{"formula": "Bi3AsTe6", "sg": "R3m", "xc": "r²SCAN with spin–orbit coupling", "remark": "The undoped crystal's own electrons and holes change the coefficient by 10 μV/K or more up to 10¹⁹ per cm³ at 300 K, up to 10²⁰ at 600 K and up to 10²⁰ at 900 K, and the second set's often at heavier doping and lower temperature too. Those values, of which some even have their sign reversed, hang on the gap, and on giving electrons and holes the same relaxation time. r2SCAN usually makes a gap too narrow. HSE06 gives these bands a gap of 0.07 eV", "thermoelectric power of the undoped crystal at 600 K [μV/K]": 7, "thermoelectric power of the undoped crystal at 900 K [μV/K]": -11}
{"formula": "monoclinic Se3Ta", "sg": "P21/m", "xc": "HSE06 with spin–orbit coupling", "undoped thermopower at 900 K with ∇T along the direction of best electrical conduction [μV/K]": -5, "thermopower S at 900 K (undoped, direction of second-highest electrical conductivity) [μV/K]": -29}
{"formula": "Nb2S9", "sg": "P-1", "xc": "HSE06 with spin–orbit coupling", "undoped thermopower at 900 K with ∇T along the direction of best electrical conduction [μV/K]": -534}
{"formula": "tetragonal Fe4Si3Ti", "sg": "P4/mmm", "xc": "HSE06 with spin–orbit coupling", "a-axis Seebeck coefficient αa (undoped, T = 600 K) [μV/K]": 746, "a-axis Seebeck coefficient αa (undoped, T = 900 K) [μV/K]": 551, "Seebeck coefficient Sc of the undoped material at 600 K [μV/K]": 284, "Seebeck coefficient Sc of the undoped material at 900 K [μV/K]": 118}